formula & symmetry & case & functional & result \\
\hline
CdZnSi2O6 & R3 & +3% uniaxial strain along [1-100], other dimensions held & PET-OMAD-S (machine-learned potential) & E_strained − E_unstrained 9.399 meV/atom; uniaxial stress (tension positive) 9.947 GPa \\
Ga5InTe6 & - & two-dimensional (2D) nanosheet, isotropic in-plane strain of -1.2% & CHGNet 0.3.0+D3(BJ) (machine-learned potential) & E_strained − E_unstrained 0.739 meV/atom; avg. in-plane σ2D (tension > 0) -0.264 N/m \\
Al2GaP3 & Cc & +3% biaxial strain in the (001) plane & GFN1-xTB (tight binding) & E_strained − E_unstrained 17.16 meV/atom; mean in-plane stress σ∥ (positive = tensile) 4.034 GPa \\
NiPtCoFe & Pmmm & +2% (001) biaxial strain & PET-OMat-S (machine-learned potential) & E_strained − E_unstrained 7.858 meV/atom; mean in-plane stress σ∥ (positive = tensile) 4.842 GPa \\
MoW2O9 & Cmmm & +2% (001) biaxial strain & DFT (PBEsol) & E_strained − E_unstrained 15.39 meV/atom; mean in-plane stress σ∥ (positive = tensile) 8.579 GPa \\
GeBiInTe4 & - & sheet, +1.2% uniaxial strain along a shortest lattice vector & SevenNet-0 (machine-learned potential) & E_strained − E_unstrained -0.094 meV/atom; 2D uniaxial stress σ (positive in tension) 0.282 N/m \\
rutile TiO2 & P42/mnm & +2.4% biaxial strain in the (110) plane, other dimensions held & rigid-ion Morse (force field) & E_strained − E_unstrained 20.37 meV/atom; mean in-plane stress σ∥ (positive = tensile) 12.23 GPa \\
GaIn2PSb2 & Imm2 & +1.8% shear, axes [100] and [001] & DFT (LDA) & E_strained − E_unstrained 1.059 meV/atom; shear stress τ 0.653 GPa \\